DFT results

HSE06 ΔSCF gives an O atom (bonded to 3 Si at 1.75 to 1.88 Å; 4.6 Å from the defect's centre; 4.8 Å into the amorphous SiO2 from the interface) at an O vacancy (charge +2; 4.4 Å into the amorphous SiO2 from the interface) in a stack of atomistic model 2 of the all-amorphous SiO2-on-InGaZnO4 stack (remark: atoms' shifts narrowly missed their lab check; one small model of the interface; not converged with the cell's size) an O 1s core-level shift relative to the same atom in the defect-free structure of 2.98 eV.